Q: What does r2SCAN-D4//ωB97X-D3(BJ) give for the abstraction reaction RhH(CO)₄ + Br → Rh(CO)₄ + HBr in the gas phase (remark: the same calculation in ωB97M-V missed its lab check on activation energies)?
A: The enthalpy barrier at 298 K with respect to the free reactants on the doublet potential energy surface is -49.6 kJ mol⁻¹.

Task: estimate the RPBE ΔSCF on r2SCAN+rVV10 geometries result for a Ti atom (in Cl3Ti; bonded to 3 Cl, and to 4 Al of the surface) of the adsorbed product of the step TiCl4 → TiCl3* + Cl* on adsorbate-free Al(111) (θ = 0.91 nm⁻²) (remark: its lab check passed, but had no case like this; its calibration, in a metal, may not carry over; the product may have lower forms; less sure for a transition metal in a compound).
Answer: Ti 2p3/2 core-level binding energy relative to E_F (calibrated against one experimental peak) 454.22 eV